Crystal, Symmetry, Case, Theory, Result
intermetallic AuIn4, C2/m, "+1.6% [010] uniaxial strain, lateral dimensions fixed", r²SCAN+rVV10, density of states within about 0.2 eV of the Fermi level 0.388 states/eV per atom
Nb3CN2, P-3m1, -, MACE-MPA-0 (machine-learned potential), lowest optical phonon at the zone centre (negative if imaginary) -32.08 cm⁻¹
NbRh, Pmma, +4.5% shear strain between [010] and [100], DFT (PBE), density of states within about 0.2 eV of the Fermi level 1.020 states/eV per atom; mean Fermi velocity 3.932 10⁵ m/s
intermetallic ScNbVMo, Pm, "+2.25% [100] uniaxial strain, lateral dimensions fixed", PW91, density of states within about 0.2 eV of the Fermi level 1.339 states/eV per atom; mean Fermi velocity 2.702 10⁵ m/s